Simulation summary

Within HSEsol, ordered Hf₀.₅Ti₁.₅C in #6 is found to have a density of states N(E) averaged over approximately E_F ± 0.2 eV of 0.473 states/eV per atom. Within BEEF-vdW, Cd₄SnSSe₄ in #160 is found to have a density of states N(E) averaged over approximately E_F ± 0.2 eV of 0.111 states/eV per atom. Sr₂ZnAl₆ in #12 was studied in r2SCAN+SOC, where its density of states N(E) averaged over approximately E_F ± 0.2 eV equals 0.336 states/eV per atom. Ti₃S₃Se₂Te in #146 (external pressure of 1 GPa) was studied in rVV10, where its density of states N(E) averaged over approximately E_F ± 0.2 eV equals 0.349 states/eV per atom. Within PBEsol, costibite CoSbS in Pmn21 is found to have a density of states N(E) averaged over approximately E_F ± 0.2 eV of 0.190 states/eV per atom. Within r2SCAN+SOC, MgIr4Zn2Ga in P4/mmm is found to have a density of states N(E) averaged over approximately E_F ± 0.2 eV of 0.527 states/eV per atom. Within LDA, Co₂NiAl in #123 (uniaxially strained by -3% along [110]) is found to have a density of states N(E) averaged over approximately E_F ± 0.2 eV of 1.190 states/eV per atom, a Fermi-surface average of v_F of 1.997 10⁵ m/s, a spin polarisation of the electronic states near the Fermi level of -59.50 %, a largest local spin magnetic moment μ_spin of 1.183 Bohr magnetons, a strain energy of 8.509 meV atom⁻¹ and a uniaxial stress σ (positive in tension) of -9.495 GPa. Fe7Co in R-3m was studied in rSCAN, where its density of states N(E) averaged over approximately E_F ± 0.2 eV equals 0.613 states/eV per atom, its spin polarisation of the electronic states near the Fermi level equals -59.18 % and its largest local spin magnetic moment μ_spin equals 2.803 Bohr magnetons.